First-principles data

Au2Ag [Cmcm, No. 63], neutral vacant silver site (Va(Ag)), 36-atom cell
functional: r²SCAN
density of electronic states g(E) within roughly 0.4 eV on either side of the Fermi level: 0.266 states/eV per atom

NaFeP [P4/nmm]
functional: PET-OMat-S (machine-learned potential)
enthalpy of formation: -0.5 eV per atom

Co2ZrGe2 [I4/mmm, No. 139]
functional: r2SCAN+rVV10
density of electronic states g(E) within roughly 0.2 eV on either side of the Fermi level: 0.517 states/eV per atom

CdAlSbSe [R3m]
functional: HSE06
cell length a: 4.352 Å
unit cell dimension c: 21.24 Å
volumetric mass density: 4.863 g/cm^3
nearest-neighbor distance averaged over all atoms: 2.556 Å
shortest interatomic distance d_min: 2.431 Å

ordered Rb0.5Cs0.5Au2As0.5P0.5 [F222, No. 22]
functional: HSE06
E_onset (α = 10 μm⁻¹): 1.925 eV
reflectance at 589 nm: 42.08 %
n at 589 nm: 4.274
n at 193 nm: 1.425
extinction coefficient at 193 nm: 1.034

ordered LiHf0.5Ti0.5RhPb [P-4m2, No. 115]
functional: ωB97X
E_onset (α = 10 μm⁻¹): 5.677 eV
reflectance at 589 nm: 26.78 %
n at 589 nm: 3.145
extinction coefficient at 589 nm: 0.000
n at 193 nm: 4.868
extinction coefficient at 193 nm: 2.984

NiAl12 [Im-3, No. 204]
functional: PBEsol
density of electronic states g(E) within roughly 0.4 eV on either side of the Fermi level: 0.398 states/eV per atom

Ru6IrAg [P4/mmm], neutral Ir-on-Ag antisite, 32-atom cell
functional: BLYP
density of electronic states g(E) within roughly 0.4 eV on either side of the Fermi level: 1.149 states/eV per atom

Ti5In2Sb [I4/mmm, No. 139]
functional: PET-OMAD-S (machine-learned potential)
K_0: 105 GPa

In4GaAl3Sb8 [R3m]
functional: M05-2X
calculated width of the largest electronic gap close to E_F: 2.807 eV
calculated E_LUMO − E_HOMO: 2.807 eV

VMo2 [I4/mmm, No. 139], neutral vacant molybdenum site (Va(Mo)), 27-atom cell, Mo-rich
functional: PBEsol
ΔE_f: 4.1 eV

Li3MnO4 [Pmn2_1, No. 31], fluorine atom occupying an oxygen lattice site (F(O)) (site 1 of 3), 6.25% F
functional: SOGGA
total magnetic moment per cell: 8.997 μB
largest single-site spin moment (m_max): 2.553 μB

B2 NiMn [Pm-3m]
functional: r²SCAN
total magnetic moment per cell: 76.31 μB
largest single-site spin moment (m_max): 3.855 μB

Ag5Cu3 [I4mm, No. 107]
functional: r²SCAN
calculated band gap: 0.0 eV

SnNi2Se2S [C2/m, No. 12]
functional: HSE06
remark: doubtful: it relaxed to a cell whose proportions differ from the given one's by over 8%
enthalpy of formation: -0.4 eV per atom

ordered Hf0.4Zr0.6S0.2Se1.8 [Cm, No. 8]
functional: r2SCAN+rVV10
remark: doubtful: it includes the strain energy of another functional's geometry
E_mix (ref. Hf5SSe9 and Zr5SSe9, both Cm): 0.117 meV per atom

CrPt4Ni3 [C2/m, No. 12]
functional: HSE06
density of electronic states g(E) within roughly 0.4 eV on either side of the Fermi level: 0.356 states/eV per atom
spin polarization ratio near the Fermi energy: -25.95 %
largest single-site spin moment (m_max): 3.191 μB

RhSnS [P-1, No. 2], selenium atom occupying a sulfur lattice site (Se(S)), 1 in 12
functional: LDA
remark: doubtful: it includes the strain energy of another functional's geometry
substitution energy: 0.4 eV

Y4Ru3In [P4/mmm, No. 123], gallium atom occupying an indium lattice site (Ga(In)), 1 in 4
functional: SevenNet-0 (machine-learned potential)
substitution energy: -0.5 eV

Hf2Ti4PdSb [Pm, No. 6]
functional: PET-OMat-S (machine-learned potential)
shear modulus (VRH average): 48.79 GPa
VRH Young's modulus: 128.7 GPa
highest phonon frequency at q = 0 for the cell used in the calculation: 289.3 1/cm
E_mix (ref. Ti6PdSb and Hf6PdSb, both Pm-3): 20.62 meV per atom
Poisson's ratio from the Hill-averaged bulk and shear moduli: 0.319
v_L (polycrystal): 4.566 km s⁻¹

ordered MgGa1.5Al0.5O4 [R3m, No. 160]
functional: r²SCAN
cell length a: 5.844 Å
unit cell dimension c: 14.27 Å

Al6TeSe5, two-dimensional crystal
functional: WC
ionization energy: 5.3 eV

ZnHg2Se3 [Cm, No. 8]
functional: PBEsol
K_0: 55 GPa

EuCo2P2 [I4/mmm, No. 139], ruthenium atom occupying a cobalt lattice site (Ru(Co)), 1 in 10
functional: PBEsol
density of electronic states g(E) within roughly 0.4 eV on either side of the Fermi level: 1.474 states/eV per atom
spin polarization ratio near the Fermi energy: 62.11 %
total magnetic moment per cell: 38.53 μB
largest single-site spin moment (m_max): 6.588 μB